Computed values

PBEsol run on LaInSe₂ in No. 160 finished: harmonic average of the effective mass of holes over crystal directions = 0.289 m0, G_VRH = 14.17 GPa, Young's modulus (Voigt–Reuss–Hill average) = 37.62 GPa, single-crystal elastic constant C11 = 57.75 GPa, single-crystal elastic constant C12 = 28.13 GPa
PBEsol run on Cd2Zn5STe6 in R3m (remark: doubtful: the gap is so narrow that the bands may be inverted) finished: harmonic average of the effective mass of holes over crystal directions = 0.184 m0
LAK run on InAl₅As₄P₂ in No. 156 finished: harmonic average of the effective mass of holes over crystal directions = 0.378 m0
GFN1-xTB (tight binding) run on TiSi₅C₆ in No. 146 finished: harmonic average of the effective mass of holes over crystal directions = 3.465 m0, G_VRH = 99.57 GPa, Young's modulus (Voigt–Reuss–Hill average) = 253.4 GPa, single-crystal elastic constant C11 = 327.7 GPa, single-crystal elastic constant C12 = 125.8 GPa
HSE06+D3(BJ) run on Cu₃AuF₈ in No. 12 (remark: not the ground state; doubtful) finished: harmonic average of the effective mass of holes over crystal directions = 3.389 m0
PBEsol+D3(BJ) run on Cd₃STeSe in No. 8 (remark: doubtful: the gap is so narrow that the bands may be inverted) finished: harmonic average of the effective mass of holes over crystal directions = 0.124 m0
mBEEF run on Rb₂PdF₃Cl in No. 38 (remark: doubtful) finished: harmonic average of the effective mass of holes over crystal directions = 2.498 m0
PBEsol run on BaZn2O3 in Immm finished: harmonic average of the effective mass of holes over crystal directions = 0.902 m0, G_VRH = 54.30 GPa, Young's modulus (Voigt–Reuss–Hill average) = 142.5 GPa, Poisson's ratio (Hill) = 0.312, polycrystalline longitudinal sound velocity = 5.449 km s⁻¹
r2SCAN run on Rb₂AuBr in No. 63 finished: harmonic average of the effective mass of holes over crystal directions = 0.901 m0
PBEsol run on Mg₄ZnCdO₆ in No. 12 (remark: doubtful) finished: harmonic average of the effective mass of holes over crystal directions = 1.432 m0
PBEsol+U run on Zn2SnSeS3 in Cm finished: harmonic average of the effective mass of holes over crystal directions = 0.436 m0
LDA run on BeTlAlSe₄ in No. 82 finished: harmonic average of the effective mass of holes over crystal directions = 0.244 m0